Computed values

Calculations on the reaction AsH3(g) → AsH2* + H* (dissociative adsorption; AsH2 goes to the Ga atom and H to the Si atom) at the two atoms of one dimer (bare Si and bare Ga) on 2×1-reconstructed clean Si(001) (2.36 nm² simulation cell) with r2SCAN+rVV10 yield a length of the new As-Ga bond in the product of 2.44 Å and a length of the new H-Si bond in the product of 1.49 Å.

With r2SCAN+rVV10, we obtain for the reaction AsH3(g) → AsH2* + H* (dissociative adsorption; AsH2 goes to the Ga atom and H to the As atom) at two top atoms that surface each other across a trough (bare Ga and bare As) on bare GaAs(110) surface (1.35 nm² simulation cell) a length of the new As-Ga bond in the product of 2.45 Å and a length of the new H-As bond in the product of 1.51 Å.